Q: What does ωB97M-V/SMD//B3LYP-D4 with no outer waters give for the aqueous conversion of [Hf(HPO4)(OH)(H2O)4]⁺ (pentagonal bipyramidal, singlet, ligand bound by 2 phosphoryl O, protonated at phosphoryl O) to [Hf(HPO4)(OH)(H2O)5]⁺ (dodecahedral, singlet, ligand bound by 2 phosphoryl O, protonated at phosphoryl O) (balanced by liquid water; ligand, in any protonation state: phosphate) (remark: not checked against measurements)?
A: The standard Gibbs energy change at 25 °C is 14.6 kJ/mol.

Task: estimate the HSE06 ΔSCF on r2SCAN+rVV10 geometries result for an O atom (in H5O3Si2; bonded to 2 O) of the adsorbed product of the step O-SiH2(SiH3)* + O3 → O-SiH(SiH3)(OOOH)* (earlier: Si3H8 binds at O-H and loses SiH3 as SiH4) on α-cristobalite SiO2(101) surface with 4.9 single silanol groups per nm² (adsorption density 0.61 nm⁻²) (remark: its lab check passed, but had no case like this; the product may have lower forms; less sure, as electrons probably drifted into a level that the hole pulls down).
Answer: core-level O 1s binding energy (from the vacuum level of the adsorbate-free surface, calibrated to one measured line) 540.64 eV and core-level O 1s binding-energy shift (relative to the substrate's own line) 2.69 eV

Q: What does HSE06 on r2SCAN geometries give for the recoil ejection of GaF from the surface of surface of amorphous InGaZnO4, initially bare, where 0.9 O per nm² are each replaced by 2 F (kick along the outward normal to the group GaF as a whole with ligands that it shared with its neighbours, which has 3 Ga-O, 1 Ga-F and 1 F-In bonds to the surface and whose Ga lies 1.48 Å below the highest atom, 1.16 nm² cell at 0 K) (remark: not checked against measurements; a learned potential made the glass)?
A: The frozen-atom removal energy (to take neutral GaF far away with every atom frozen) is 9.07 eV.

Task: estimate the r2SCAN+rVV10//rev-vdW-DF2 result for the loss of one H atom from adsorbed CH3CH2I to the Rh(111) surface, leaving CH3CHI* and H*, at a fluorine precoverage of 9.9 atoms per nm² (1.01 nm² surface supercell) (remark: the same calculation in rev-vdW-DF2 missed its lab check on clean surfaces' barriers; the slab's lower magnetic state isn't used).
Answer: activation barrier from the adsorbed reactant 0.81 eV

Task: estimate the HSE06 hybrid DFT result for substitutional carbon complexed with substitutional indium (CSi–InSi) in diamond cubic Si (Fd-3m) (spin state with total moment 1 μB for defect charge 0 and 0 μB for defect charge -1) (remark: depends on the cell's size).
Answer: mass-weighted displacement ΔQ between the charge states (0/-1) 0.89 amu^½ Å and largest displacement of an atom between the charge states (0/-1) 0.06 Å

Q: What does r2SCAN meta-GGA give for a •N≡Ga3 dangling bond with an added F, near the interface of Si3N4 on polar-face Al0.25Ga0.75N (at a depth of 1.0 Å in Al0.25Ga0.75N, measured from interface 2 between its N face (000-1) and Si3N4) (remark: one site in one model; a lower structure may be missing; the passivant doesn't stay bonded at the defect; the defect moves or rebonds away from this site; its depth differs with its charge; the same calculation in HSE06 missed its lab check)?
A: The transition level above valence band of Al0.25Ga0.75N (-1/-2) is 1.58 eV.

Q: What does PBEsol on HSE06 geometries give for silicon incorporated on the hafnium sublattice complexed with titanium incorporated on the hafnium sublattice (SiHf–TiHf) in o-HfO2 (Pca21) (q = -3, S = 3/2, approximately C1 symmetry) (remark: a state with opposed spins is lower; the ground state is unsure; the electron may be partly the host's own)?
A: The net spin on all the Hf atoms is 0.28 electrons, the net spin on all the O atoms is 0.68 electrons, the net spin on all the Si atoms is 0.56 electrons and the net spin on all the Ti atoms is 1.48 electrons.

Q: What does HSE06 hybrid DFT give for O on N's site next to a vacancy of N in beta-Si3N4 (P63/m) (on the N site with 3 Si neighbours at a mean 1.73 Å and the N site with 3 Si neighbours at a mean 1.74 Å, net spin 0 μB at charge 0 and 1 μB at charge -1, in a metastable form at charge -1)?
A: The mass-weighted displacement ΔQ between the charge states (0/-1) is 1.93 amu^½ Å and the largest displacement of an atom between the charge states (0/-1) is 0.20 Å.

Task: estimate the r2SCAN+rVV10 result for tetragonal (P42/nmc) Hf0.5Zr0.5O2 with Ba on 6.25% of the cation sites and W on 6.25% of the cation sites (stress-free, one quasi-random Hf14Zr14Ba2W2O64 cell) (remark: the tetragonal cell is distorted, and is tetragonal only on average).
Answer: mean Born effective charge of Ba 2.87 e, mean Born effective charge of Hf 5.29 e, mean Born effective charge of Zr 5.40 e, mean Born effective charge of W 6.32 e and mean Born effective charge of O -2.63 e

Task: estimate the LAK on r2SCAN geometries result for an O atom (bonded to 3 Ga; 2.79 Å from the defect) at an O vacancy holding one H (charge +1; as H on metal; the missing O was bonded to 3 Ga; nearest metals Ga at 1.7 Å, Ga at 1.9 Å, Ga at 2.3 Å, Ga at 3.0 Å and Ga at 3.7 Å) in Ga2O3 (amorphous) (remark: such values missed their lab check; a learned potential made the glass).
Answer: quadrupole coupling C_Q of ¹⁷O 4.52 MHz

Q: What does RPBE give for F lattice diffusion in face-centred cubic Ir (remark: the same calculation in r2SCAN missed its lab check)?
A: The energy of the substitutional F above the most stable state of F there is 0.00 eV, the energy of the pair of substitutional F and a vacancy on Ir sites above the most stable state of F there is 0.31 eV and the energy of the interstitial F above the most stable state of F there is 2.42 eV.

Task: estimate the RPBE result for Re diffusion along the Σ3 (112)[1-10] symmetric tilt grain boundary in bcc Mo (remark: the same calculation in r2SCAN missed its lab check).
Answer: migration barrier of the pair of substitutional Re and a vacancy on Mo sites (along [1-10]) 1.48 eV and migration barrier of the pair of substitutional Re and a vacancy on Mo sites (along [11-1]) 1.30 eV

Task: estimate the RPBE//rev-vdW-DF2 result for loss of Br from adsorbed Al(N(CH3)2)Br to the Al-terminated (110) surface of D023 ZrAl3, leaving Al(N(CH3)2)*.
Answer: activation barrier from the adsorbed reactant 0.52 eV

Q: What does DD-PBE0 on HSE06 geometries give for Mg on Ti's site next to N on O's site in anatase TiO2 (I41/amd) (charge 0, spin 1/2, about Cs symmetry, nucleus: Ti with 6 O at 1.90 to 1.97 Å, 4.5 Å from the atom with the most spin, mean of 2 alike)?
A: The isotropic ⁴⁷Ti hyperfine coupling a is -0.55 MHz, the axial ⁴⁷Ti hyperfine coupling b (A∥ = a + 2b) is -0.10 MHz, the quadrupole coupling eQVzz/h of ⁴⁷Ti is 11.8 MHz and the net spin on the atom (in its Voronoi cell) is 0.000 electrons.

Task: estimate the LAK on r2SCAN geometries result for an O atom (bonded to 4 In; 2.92 Å from the defect) at interstitial H (charge +1; as a hydroxyl; nearest metals In at 2.5 Å, Ga at 2.6 Å, Zn at 2.6 Å, In at 2.6 Å and In at 2.7 Å) in amorphous oxide with a metal composition of In:Ga:Zn = 3:1:1 (remark: such values missed their lab check; a learned potential made the glass).
Answer: quadrupole coupling C_Q of ¹⁷O 2.12 MHz

Q: What does LAK on r2SCAN geometries give for an O atom (bonded to 3 In; 3.05 Å from the defect) at an O vacancy holding one H (charge +1; as H on metal; the missing O was bonded to 3 In and 1 Ga; nearest metals Ga at 1.9 Å, In at 2.3 Å, In at 2.5 Å, In at 2.8 Å and In at 3.5 Å) in amorphous oxide with a metal composition of In:Ga:Zn = 10:1:1 (remark: such values missed their lab check; a learned potential made the glass)?
A: The quadrupole coupling C_Q of ¹⁷O is 5.65 MHz.

Q: What does rev-vdW-DF2 give for substitutional Ca on the Mo site in freestanding 2H-MoS2 monolayer (remark: such values missed their lab check)?
A: The transition level above valence band (-1/-2) is 1.71 eV, the transition level below conduction band (-1/-2) is 0.01 eV and the transition level relative to the vacuum level (-1/-2) is -4.45 eV.

Task: estimate the scalar-relativistic Hartree-Fock result for an isolated La⁰–Pb⁰ atom pair (vs. Ecm, classical scattering on the repulsive part of V(r), lowest state found) (remark: not checked against measurements).
Answer: momentum-transfer cross section (at 100 eV) 6.64 Å², momentum-transfer cross section (at 300 eV) 4.18 Å², momentum-transfer cross section (at 1000 eV) 2.39 Å² and momentum-transfer cross section (at 3000 eV) 1.33 Å²

Task: estimate the PBEsol ΔSCF on HSE06 geometries result for a Ga atom (bonded to 1 H at 1.66 Å and 3 N at 1.92 to 1.94 Å; bonded to the added H; 0.9 Å into the GaN from the interface at the Ga face (0001) of GaN) at an O vacancy with added 2 H (charge +2; 0.9 Å into the amorphous Al2O3 from the interface at the Ga face (0001) of GaN) in a stack of Al2O3 on GaN(0001) (remark: atoms' shifts narrowly missed their lab check; one small model of the interface; the glass has partly ordered).
Answer: core-level Ga 2p binding-energy shift (relative to the mean line inside the GaN without the defect) 0.76 eV, initial-state part of the Ga 2p shift (relative to the mean line inside the GaN without the defect) 0.80 eV and final-state (screening) part of the Ga 2p shift (relative to the mean line inside the GaN without the defect) -0.04 eV

Task: estimate the HSE06//r2SCAN+rVV10 result for H-terminated 4H-SiC(0001) (one H per top Si) with 1.0 H per nm² replaced by I (surface unit cell of 0.98 nm²) (remark: on the hexagonally stacked one of this polytype's two terraces; r2SCAN+rVV10 missed its lab check on level shifts).
Answer: highest occupied level of the slab's upper half (relative to vacuum) -6.90 eV and lowest unoccupied level of the slab's upper half (relative to vacuum) -3.24 eV

Q: What does HISS + one-dimensional multiphonon theory with HSE06 coupling give for tellurium incorporated on the oxygen sublattice (TeO) in bixbyite In2O3 (Ia-3) (spin state with total moment 1 μB for defect charge +1 and 0 μB for defect charge 0) (remark: one charge is never the lowest (negative U); the host also self-traps holes; from an extrapolated curve; depends on where the coupling is taken; such values missed their lab check badly, and real capture can be far faster)?
A: The direct multiphonon capture cross-section at 300 K (hole capture at charge 0) is 1.2e-21 cm².

Q: What does HSE06 on r2SCAN+rVV10 geometries give for P42/nmc tetragonal ZrO2 containing 6.25% scandium and 3.12% molybdenum on the metal sites (stress-free, Zr29Sc2MoO64 SQS supercell, one configuration) (remark: the same calculation in r2SCAN+rVV10 missed its lab check)?
A: The energy relative to the polar Pca21 phase is 16.4 meV per formula unit.

Task: estimate the r2SCAN ΔSCF on r2SCAN+rVV10 geometries result for a surface As atom (bonded to H and 3 Ga; 0.4 Å below the adsorbate-free surface's top heavy atom) beside the adsorbed product of the step MeOH → OMe* + H* (MeOH dissociates at a bond to H) on clean GaAs(110) (adsorption density 0.74 nm⁻²) (remark: its lab check passed, but had no case like this; its calibration, in a metal, may not carry over; the product may have lower forms).
Answer: core-level As 3d5/2 binding energy (from the vacuum level of the adsorbate-free surface, calibrated to one measured line) 46.34 eV

Task: estimate the PBE0-D3(BJ)//ωB97X-D3(BJ) result for gaseous NiO (name: nickel monoxide) (remark: a ground state's spin is unsure).
Answer: adiabatic electron affinity 1.46 eV

Q: What does rev-vdW-DF2 give for PtI adsorbed on Pt(111)?
A: The shortest bond from adsorbate Pt to surface Pt is 2.57 Å, the shortest bond from adsorbate I to surface Pt is 2.68 Å and the Pt-I bond length within the adsorbate is 2.59 Å.

Task: estimate the r2SCAN+rVV10//rev-vdW-DF2 result for Ru(acac)3 on Ru(10-15) with 5.9 preadsorbed Al atoms per nm² (1.69 nm² cell, acac: acetylacetonate) (remark: the same calculation in rev-vdW-DF2 missed its lab check on clean surfaces; the clean surface was searched harder than the layer; it binds differently on the clean surface).
Answer: change in adsorption energy from the clean surface (positive if weaker) 3.15 eV

Task: estimate the rev-vdW-DF2 result for an adlayer of HfCp on Hf/N-terminated HfN(100) (1.54 nm² surface supercell).
Answer: work function (4.5 per nm²) 2.96 eV, mean Bader charge per adsorbate (4.5 per nm²) 0.07 e, work function (5.2 per nm²) 3.10 eV and mean Bader charge per adsorbate (5.2 per nm²) 0.03 e

Q: What does PBEsol ΔSCF on r2SCAN+rVV10 geometries give for a surface Zr atom (bonded to 6 O and H; 1.8 Å below the adsorbate-free surface's top heavy atom) beside intact adsorbed SiH2(NEt2)2 on monoclinic ZrO2(-111) hydroxylated to 4.5 bridged OH groups/nm² (adsorption density 0.75 nm⁻²) (remark: its lab check passed, but had no case like this; a bond of the surface opens; less sure for a transition metal in a compound)?
A: The core-level Zr 3d5/2 binding-energy shift (relative to the substrate's own line) is 0.08 eV.

Q: What does r2SCAN on HSE06 geometries give for Al on Ti's site next to a vacancy of O in tetragonal SrTiO3 (I4/mcm) (charge +2, spin 1/2, on the O site with 4 Sr and 2 Ti at a mean 2.49 Å, about C1 symmetry) (remark: some of the distortion may be the host's own)?
A: The net spin on all the Al atoms is -0.01 electrons, the net spin on all the O atoms is 1.05 electrons, the net spin on all the Sr atoms is -0.01 electrons and the net spin on all the Ti atoms is -0.02 electrons.

Task: estimate the HSE06 hybrid DFT result for nitrogen on the oxygen site near the interface of a-HfO2 on a-InGaZn4O7 (0.2 Å deep in the a-InGaZn4O7 layer measured from interface 2, bonded to 2 Hf and 1 Zn) (remark: one site in one model; the glass itself may hold the carrier; includes a wider rearrangement of the stack; not converged with the cell's size; this method missed its lab check; includes rebonding).
Answer: mass-weighted displacement ΔQ between the charge states (+3/+1) 20.3 amu^½ Å

Q: What does r2SCAN+rVV10 give for the etch step (*N)(*O)2Si(NH2) + HF(g) + NH3(g) → (*N)(*O)2SiF + NH3(g) + NH3(g) (HF replacing NH2, with NH3 as the proton's relay) on Si2N2O (amorphous, surface groups per nm²: 1.7 NH2, 3.4 OH, 3.4 NH) (Si site, starting coordination 2 O (1.63, 1.64 Å) + 2 N (1.71, 1.72 Å), rupture of the 1.71 Å bond, lateral cell area 1.18 nm²) (remark: one patch of a glass that a learned potential made; one site of one small amorphous model; the saddle covers only a later part of the step; the saddle may be that of another motion; the surface is metastable, as it has a lower form)?
A: The zero-point correction to the transition-state energy (relative to the separated reactants) is 0.24 eV.

Task: estimate the DFT (PBEsol) result for Si solute substituting for Nb at the 71° mixed dislocation with Burgers vector 1/2⟨111⟩ in Nb (Im-3m) (Burgers vector b = 1/2⟨111⟩, ξ = ⟨111⟩, glide on (110), linear defect density of 1 per 8.5 Å).
Answer: distance from Si to its nearest atom (at the core) 2.55 Å, Löwdin charge of Si (at the core) -0.31 e, distance of its best site from the core's centre 1.5 Å and excess Voronoi volume of its best site in the clean core -4.1 %